Calculated properties

| compound | space group | case | method | average DOS within approximately ±0.4 eV of the Fermi level [states/eV per atom] |
|---|---|---|---|---|
| Sc4IrCo2 | R-3m | neutral Ir-on-Sc antisite (11-fold site), 28-atom cell | DFT-LDA | 0.669 |